HSE06 hybrid DFT gives Cu2Hg2Sc2TeS5 [P1] a calculated band gap of 1.5 eV. AM05 gives Ca1 Te2 Zn1 [No. 162] (remark: doubtful: the cell and its end members may not have kept one structure) a ΔE_mix vs. P63/mmc CaTe and P63/mmc ZnTe of 80.86 meV per atom. TM predicts that Hf1 N4 Sc4 Zr1 [No. 12] has an electronic density of states near the Fermi level (within about 0.4 eV) of 0.466 states/eV per atom and a ΔE_mix vs. Immm Sc₂ZrN₂ and Immm Sc₂HfN₂ of -0.103 meV per atom. SCAN predicts that Ag2 Ba1 Pt3 [No. 191] has an electronic density of states near the Fermi level (within about 0.2 eV) of 0.333 states/eV per atom.